DFT results

At the HISS+SOC level, ordered Mg0.5Zn0.5Pd (space group Cmmm) shows a density of states within about 0.2 eV of the Fermi level of 0.212 states/eV per atom and a mean Fermi velocity of 10.64 10⁵ m/s.

At the TPSS level, HfVSi2C4 (space group P3m1) shows a computed band gap of 0.00 eV.